gaseous AlCl3⁺, doublet, cation of: aluminium trichloride
functional: ωB97X-D3(BJ)
shortest Al-Cl distance (center to ligand): 2.004 Å
longest Al-Cl distance (center to ligand): 2.120 Å
smallest Cl-Al-Cl angle: 80 degrees
largest Cl-Al-Cl angle: 140 degrees